Simulation summary

* KH4MnO2Cl3 (#2), neutral native oxygen interstitial, 44-atom cell: PBEsol+DMFT largest lasting moment of a d shell in the paramagnet 4.870 μB, largest instantaneous moment of a d shell 4.883 μB
* HfCrN (100) surface (#129), 7.7 Å film: PBEsol+DMFT largest lasting moment of a d shell in the paramagnet 1.912 μB, largest instantaneous moment of a d shell 2.773 μB, mass enhancement of the quasiparticles 2.440
* AgCoF4 (010) surface (#65), 10.9 Å film: PBEsol+DMFT (remark: not the ground state) largest lasting moment of a d shell in the paramagnet 2.837 μB, largest instantaneous moment of a d shell 2.866 μB
* CoPt2Ni3 (P3m1): PBEsol+DMFT largest lasting moment of a d shell in the paramagnet 1.436 μB, largest instantaneous moment of a d shell 1.845 μB, mass enhancement of the quasiparticles 2.894
* Ni3Cu3S8 (#166), substitutional lithium impurity at the copper site (6-fold site), 1 in 6: PBEsol+DMFT largest lasting moment of a d shell in the paramagnet 0.119 μB, largest instantaneous moment of a d shell 1.123 μB
* Ba2LaRuS5O (I4mm): PBEsol+DMFT (remark: not the ground state) largest lasting moment of a d shell in the paramagnet 2.184 μB, largest instantaneous moment of a d shell 2.551 μB
* La3FeC3 (010) surface (#63), 10.6 Å film: PBEsol+DMFT largest lasting moment of a d shell in the paramagnet 0.740 μB, largest instantaneous moment of a d shell 1.829 μB, mass enhancement of the quasiparticles 1.397
* TaVGe (100) surface (#129), 5.4 Å film: PBEsol+DMFT largest lasting moment of a d shell in the paramagnet 0.670 μB, largest instantaneous moment of a d shell 2.092 μB, mass enhancement of the quasiparticles 1.327
* Zr3Ta2C5, (100) film, about 14 Å thick ({211} on the underlying cubic axes), with Mo for the outermost Ta: PBEsol+DMFT largest lasting moment of a d shell in the paramagnet 0.119 μB, largest instantaneous moment of a d shell 1.746 μB, mass enhancement of the quasiparticles 1.024
* Ba2CoB2O6 (#12): PBEsol+DMFT (remark: not the ground state) largest lasting moment of a d shell in the paramagnet 2.905 μB, largest instantaneous moment of a d shell 2.922 μB
* CuZnF5 (#15), substitutional chlorine impurity at the fluorine site (site 1 of 3), 1 in 20: PBEsol+DMFT (remark: not the ground state) largest lasting moment of a d shell in the paramagnet 1.828 μB, largest instantaneous moment of a d shell 1.870 μB
* ZrV2Te6 (C2/m): PBEsol+DMFT largest lasting moment of a d shell in the paramagnet 1.499 μB, largest instantaneous moment of a d shell 2.289 μB, mass enhancement of the quasiparticles 2.534
* Mo3ReS4Se4 (#25), neutral selenium-site vacancy (next to 3 Mo), 24-atom cell: PBEsol+DMFT largest lasting moment of a d shell in the paramagnet 0.172 μB, largest instantaneous moment of a d shell 1.782 μB
* Ni7Al (Fm-3m), Zn substituting for Al, 1 in 4: PBEsol+DMFT largest lasting moment of a d shell in the paramagnet 0.234 μB, largest instantaneous moment of a d shell 1.051 μB
* Ba2LaRuO6 (#148), substitutional titanium impurity at the lanthanum site, 1 in 4: PBEsol+DMFT (remark: not the ground state) largest lasting moment of a d shell in the paramagnet 2.380 μB, largest instantaneous moment of a d shell 2.696 μB
* MgTi2O4 (#160): PBEsol+DMFT largest lasting moment of a d shell in the paramagnet 0.349 μB, largest instantaneous moment of a d shell 1.361 μB